Simulation summary

an As dangling bond (backed by one Al, one Ga and one In) with added OH near the interface of Al2O3 on As-terminated In0.5Ga0.5As(001) (0.8 Å into the In0.5Ga0.5As from interface 2, the lower As-terminated (001) face of In0.5Ga0.5As against Al2O3) was studied in TASK (remark: one site in one model; shallow levels aren't counted; a lower structure may be missing; the passivant doesn't stay bonded at the defect; the defect moves or rebonds away from this site), where its stable charge state q at EF = EV (In0.5Ga0.5As) equals -1 e and its q (EF at In0.5Ga0.5As CBM) equals -2 e.